mBEEF predicts that Se₂Si (P-3m1, No. 164) has a median energy of the optical transitions of 5.779 eV.
PBEsol gives AlV₂ (Cmcm, No. 63) (remark: without LO-TO splitting) a highest zone-center phonon frequency of 390 cm⁻¹.
HSE06 gives Al₅Co₄Mo (P4/mmm, No. 123) a density of states within about 0.2 eV of the Fermi level of 0.281 states/eV per atom.
PBEsol gives CoNiPt₄ (P4/nmm, No. 129) (strained +4.5% in shear between [110] and [001]) a mean distance to the nearest neighbour of 2.546 Å, a shortest distance from Pt to its first shell of neighbours of 2.537 Å and a longest distance from Pt to its first shell of neighbours of 2.926 Å.